Simulation summary

HSE06-D3(BJ)//r²SCAN+rVV10 predicts that the reaction Zr* + 4 F* + 2 Sn(acac)2(g) → Zr vacancy + ZrF2(acac)2(g) + 2 SnF(acac)(g) at a top Zr atom (originally bonded to 6 F) on β-ZrF₄(100) surface (surface area of 1.54 nm² per cell) (remark: r2SCAN+rVV10 missed its lab check on which materials etch) has a total reaction energy per atom removed of 2.22 eV. r²SCAN+rVV10 predicts that the reaction Zr* + 4 F* + Hhfac(g) → Zr vacancy + ZrF3(hfac)(g) + HF(g) at a top Zr atom (originally bonded to 6 F) on amorphous-phase ZrF₄ (surface area of 1.39 nm² per cell) (remark: this method missed its lab check on which materials etch; one site of one small amorphous model) has a total reaction energy per atom removed of 2.89 eV. rev-vdW-DF2//r²SCAN+rVV10 gives the reaction Sr* + 2 F* + C2H6(g) → Sr vacancy + SrF(C2H5)(g) + HF(g) at a top Sr atom (originally bonded to 7 F) on SrF₂ (111) surface (surface area of 1.29 nm² per cell) (remark: r2SCAN+rVV10 missed its lab check on which materials etch) a total reaction energy per atom removed of 9.05 eV. HSE06-D3(BJ)//r²SCAN+rVV10 gives the reaction La* + 3 F* + 2 iPrOH(g) → La vacancy + LaF(OiPr)2(g) + 2 HF(g) at a top La atom (originally bonded to 9 F) on LaF₃ (0001) surface (surface area of 1.33 nm² per cell) (remark: r2SCAN+rVV10 missed its lab check on which materials etch) a total reaction energy per atom removed of 7.04 eV.